Simulation summary

Compound	Space group	Case	Method	Remark	Surface energy [J/m2]
GeNiSi	F-43m	(110)-oriented surface, 7.9 Å thick layer	AM05	doubtful: it includes the strain energy of another functional's geometry	1.17
HfMoO5	Cm	(010) surface, 5.7 Å film	PET-MAD-S 1.6 (machine-learned potential)	-	0.40
PtPdSi	F-43m	(110)-oriented surface, 8.1 Å thick layer	DFT-PBE	-	1.27
Sc3InAlN5	Imm2	(010)-oriented surface, 4.5 Å thick layer	DFT-PBEsol	-	1.08
Ta2NbSi6	C222	(001)-oriented surface, 19.8 Å thick layer	DFT-r2SCAN	doubtful: it includes the strain energy of another functional's geometry	2.57
AgFeAs	P4/nmm	(001)-oriented surface, 6.1 Å thick layer	SevenNet-l3i5 (machine-learned potential)	-	0.32
CuBiOTe	P4/nmm	(100)-oriented surface, 4.0 Å thick layer	DFT (LDA)	doubtful: it includes the strain energy of another functional's geometry	0.63
IrCuAl2	Cmme	(110)-oriented surface, 4.3 Å thick layer	PET-OMat-S (machine-learned potential)	-	1.55